With r2SCAN meta-GGA, we obtain for the H_i–V_O center in theta-Al2O3 (charge -1, at a 3-fold site of O, Cs symmetry, atom: the defect's H, with 2 Al as neighbours) a ∠(Al–H–Al) of 105 deg.